## AgTe2Se3 in I4/mmm, no. 139
r2SCAN+rVV10 results
energy per unit area required to peel a layer from the bulk: 23.5 meV Å⁻²
energy cost per atom of exfoliating a layer: 65 meV/atom
E_exf (lower-energy stacking): 26.7 meV Å⁻²
density of states D(EF) of the free-standing layer: 0.37 per eV per atom
Φ_monolayer: 4.74 eV

## PbIF in P4/nmm, no. 129
r2SCAN+rVV10 results
energy per unit area required to peel a layer from the bulk: 16.3 meV Å⁻²
energy cost per atom of exfoliating a layer: 48 meV/atom
single-layer ionisation potential: 6.86 eV

## CrTeSe in C2/m, no. 12
r2SCAN+rVV10 results
energy per unit area required to peel a layer from the bulk: 21.8 meV Å⁻²
energy cost per atom of exfoliating a layer: 82 meV/atom
E_exf (lower-energy stacking): 25.8 meV Å⁻²
density of states D(EF) of the free-standing layer: 0.51 per eV per atom
Φ_monolayer: 5.66 eV

## PdSnSe4 in P2/m
r2SCAN+rVV10 results
energy per unit area required to peel a layer from the bulk: 22.3 meV Å⁻²
energy cost per atom of exfoliating a layer: 92 meV/atom
E_exf (lower-energy stacking): 23.5 meV Å⁻²

## AuAlTe in C2/m
r2SCAN+rVV10 results
energy per unit area required to peel a layer from the bulk: 20.3 meV Å⁻²
energy cost per atom of exfoliating a layer: 82 meV/atom
interlayer binding energy without relaxation of the isolated layer: 24.6 meV Å⁻²

## YLaTe6 in Amm2, no. 38
r2SCAN+rVV10 results
energy per unit area required to peel a layer from the bulk: 22.9 meV Å⁻²
energy cost per atom of exfoliating a layer: 55 meV/atom
density of states D(EF) of the free-standing layer: 0.20 per eV per atom
Φ_monolayer: 5.09 eV
monolayer thickness t (top to bottom atomic plane): 9.35 angstrom

## ScCl in R-3m, no. 166
r2SCAN+rVV10 results
energy per unit area required to peel a layer from the bulk: 15.0 meV Å⁻²
energy cost per atom of exfoliating a layer: 39 meV/atom
density of states D(EF) of the free-standing layer: 0.63 per eV per atom
Φ_monolayer: 4.15 eV
net magnetic moment of the monolayer: 0.85 μB per formula unit

## ZrTeSe in C2/m, no. 12
r2SCAN+rVV10 results
energy per unit area required to peel a layer from the bulk: 19.4 meV Å⁻²
energy cost per atom of exfoliating a layer: 85 meV/atom
single-layer ionisation potential: 5.14 eV

## LaBrClF in R3m, no. 160
r2SCAN+rVV10 results
energy per unit area required to peel a layer from the bulk: 11.4 meV Å⁻²
energy cost per atom of exfoliating a layer: 43 meV/atom
vacuum level difference between the two sides of the monolayer: 0.13 eV
monolayer thickness t (top to bottom atomic plane): 3.74 angstrom

## Ni2MnS6 in C2/m
r2SCAN+rVV10 results
energy per unit area required to peel a layer from the bulk: 20.0 meV Å⁻²
energy cost per atom of exfoliating a layer: 63 meV/atom
single-layer ionisation potential: 5.93 eV
electron affinity EEA of the free-standing monolayer: 5.52 eV

## TiTaTe4 in C2/m
r2SCAN+rVV10 results
energy per unit area required to peel a layer from the bulk: 22.8 meV Å⁻²
energy cost per atom of exfoliating a layer: 92 meV/atom
density of states D(EF) of the free-standing layer: 0.51 per eV per atom
Φ_monolayer: 4.65 eV
monolayer thickness t (top to bottom atomic plane): 3.52 angstrom

## AlBiS3 in Ama2, no. 40
r2SCAN+rVV10 results
energy per unit area required to peel a layer from the bulk: 11.9 meV Å⁻²
energy cost per atom of exfoliating a layer: 29 meV/atom
E_exf (lower-energy stacking): 15.3 meV Å⁻²

## BiZr2Se6 in C2/m
r2SCAN+rVV10 results
energy per unit area required to peel a layer from the bulk: 18.4 meV Å⁻²
energy cost per atom of exfoliating a layer: 81 meV/atom
E_exf (lower-energy stacking): 19.0 meV Å⁻²
density of states D(EF) of the free-standing layer: 0.30 per eV per atom
Φ_monolayer: 6.27 eV

## Ta2Te3 in C2/m, no. 12
r2SCAN+rVV10 results
energy per unit area required to peel a layer from the bulk: 21.5 meV Å⁻²
energy cost per atom of exfoliating a layer: 78 meV/atom
density of states D(EF) of the free-standing layer: 0.42 per eV per atom
Φ_monolayer: 4.79 eV
monolayer thickness t (top to bottom atomic plane): 4.89 angstrom

## ScAuTe2 in P2_1/c, no. 14
r2SCAN+rVV10 results
energy per unit area required to peel a layer from the bulk: 17.9 meV Å⁻²
energy cost per atom of exfoliating a layer: 69 meV/atom
single-layer ionisation potential: 5.31 eV
electron affinity EEA of the free-standing monolayer: 4.42 eV

## PbS in Cmcm, no. 63
r2SCAN+rVV10 results
energy per unit area required to peel a layer from the bulk: 28.9 meV Å⁻²
energy cost per atom of exfoliating a layer: 127 meV/atom
single-layer ionisation potential: 4.61 eV
electron affinity EEA of the free-standing monolayer: 2.53 eV